With B3LYP-D4/C-PCM with 12 explicit outer waters, we obtain for aqueous [Ba(C4H4O6)(H2O)6] (tricapped trigonal prismatic, singlet, ligand bound by 2 alcohol OH and 1 carboxyl O, protonated at coordinated alcohol O ×2; ligand, in any protonation state: L-tartrate) a mean Ba–OH(alcohol) bond length of 2.814 Å, a Ba–O(ligand carboxyl) bond distance (mean) of 2.852 Å, a ⟨r(Ba–OH2)⟩ of 2.877 Å, a number of H-bonds donated by the solute to the outer waters of 10 and a total number of HBs accepted from the outer solvating waters of 10.